* TmOs<sub>2</sub>Si<sub>2</sub> (space group I4/mmm, No. 139), recoil-free γ-ray resonance absorption by osmium-189: DFT-r2SCAN electric quadrupole interaction parameter eQV_zz for osmium 12.86 mm/s, EFG V<sub>zz</sub> (Os) 18.1 ×10²¹ V/m², quadrupole asymmetry parameter for osmium 0.00
* AuTi2N (space group #63), 197Au Mössbauer spectrum: DFT-r2SCAN quadrupole splitting ΔE<sub>Q</sub> of Au 2.12 mm/s, EFG V<sub>zz</sub> (Au) 20.0 ×10²¹ V/m², quadrupole asymmetry parameter for gold 0.06
* CrIr2Zn2 (space group I4/mmm), 193Ir Mössbauer spectrum: DFT-r2SCAN quadrupole splitting ΔE<sub>Q</sub> of Ir -0.25 mm/s, EFG V<sub>zz</sub> (Ir) -1.60 ×10²¹ V/m², quadrupole asymmetry parameter for iridium 0.10
* V2O3(SeO3)2 (space group P21/c), Mn on V's site, site 4e at 0.04 0.17 0.43: r2SCAN+rVV10 with HSE06 band edges (remark: further charges may be stable) (0/+1) thermodynamic transition level above the valence band edge 1.02 eV, (0/+1) thermodynamic transition level below the conduction band edge 2.28 eV